{"formula": "α-cristobalite SiO2(101) with 4.9 single silanols per nm²", "case": "reaction O-ZrCl3* + H2O → O-ZrCl2(OH)* + HCl (co-reactant's ligand exchange; following O-H* + ZrCl4 → O-ZrCl3* + HCl; the grafted Zr is bonded to one O and one OH of the surface), 1.63 nm² cell", "xc": "rev-vdW-DF2//r²SCAN+rVV10", "remark": "r2SCAN+rVV10 missed its lab check on barriers", "activation barrier (from the adsorbed state) [eV]": 0.92, "transition-state energy (relative to the separated reactants) [eV]": 0.02, "reverse barrier (from the adsorbed products) [eV]": 0.00, "overall barrier (largest rise from any state to a later one, desorption included) [eV]": 1.14}
{"formula": "otherwise hydrogen-terminated Si(001) 2x1 surface with rebonded SB-type steps", "case": "reaction H2O(g) → OH* + H* (dissociative adsorption) at the two atoms of the upper terrace's last dimer (bare Si and bare Si), 4.73 nm² supercell", "xc": "HSE06-D3(BJ)//r²SCAN+rVV10 with a CCSD(T) cluster correction", "remark": "r2SCAN+rVV10 missed its lab check on barriers", "activation barrier (from the adsorbed state) [eV]": 0.29, "transition-state energy (relative to the separated reactants) [eV]": -0.19, "reverse barrier [eV]": 2.37}